rock-salt ZnO (space group Fm-3m)
functional: r2SCAN
ΔEf: -1.5 eV/atom
measured: ZnO (hexagonal, P63mc): formation enthalpy = -348 kJ/mol (293 K)

K2YScO4 (space group P2/m)
functional: r2SCAN
calculated energy gap: 4.2 eV

tetragonal Nb1 O6 Sr2 Ti1 (space group I4/m)
functional: PBEsol, quasi-harmonic to first order
PBEsol coefficient of linear thermal expansion (CLTE) at 300 K, averaged over the three axes: 9.9 ppm/°C
mean linear CTE (300–1000 K, PBEsol): 11.2 ppm/°C
average Grüneisen parameter at 300 K (PBEsol): 1.88

tetragonal Mg1 N3 O1 Ti3 (space group P4/mmm)
functional: r2SCAN
magnetic moment: 0.0 μB/atom

tetragonal As1 Be1 Li1 (space group P4/nmm)
functional: HSE06
calculated energy gap: 1.6 eV

orthorhombic I2 S1 Sc2 Se1 (space group Pmm2)
functional: HSE06
calculated minimum direct energy gap: 2.36 eV

orthorhombic lead formate (space group P21212)
functional: r2SCAN
calculated energy gap: 4.4 eV

tetragonal K1 N4 Re1 Zn2 (space group I-42m)
functional: r2SCAN
crystal density: 6.30 g/cm3
E_coh: 4.01 eV/atom